Calculated properties

epsilon-Au3In, +1.5% biaxial strain in the (001) plane; HSE06; density of states N(E) averaged over approximately EF ± 0.2 eV 0.276 states/eV per atom; average of the two in-plane principal stresses (tension taken as positive) 1.987 GPa
Pb8SSe6Te [Cmmm]; PET-OMAD-S (machine-learned potential); arithmetic mean of the Voigt and Reuss shear moduli 22.31 GPa; Hill Young's modulus EH 57.84 GPa; polycrystalline Poisson's ratio ν (Hill average) 0.296; longitudinal wave velocity of the polycrystalline aggregate 3.048 km s⁻¹; S-wave velocity of the polycrystalline material 1.641 km s⁻¹; ΘD (elastic) 178.2 K
SrGe2Bi [P4/mmm]; vdW-DF3-opt1; V/N 25.0 Å³/atom
YCuNiGe2 [I-4m2]; PET-OMat-S (machine-learned potential); lowest zone-center optical phonon frequency (negative if imaginary) 79.96 cm-1
Sc2ZnGa [P4/mmm]; r²SCAN+rVV10 (remark: doubtful: it includes the strain energy of another functional's geometry); ΔEf -0.57 eV per atom
tungsten digermanide (WGe2) [I4/mmm]; BEEF-vdW; V/N 15.5 Å³/atom
Cu2ZnSnS2Te2 [Fmm2], at 8 GPa; N12; lowest zone-center optical phonon frequency (negative if imaginary) 35.05 cm-1
germanium monoselenide (GeSe) [Pnma], on the lattice of SnSe; DD-r²SCANH; calculated band-gap energy 1.74 eV [lab value: unstrained GeSe (orthorhombic): band gap = 1.2 eV (approximate value)]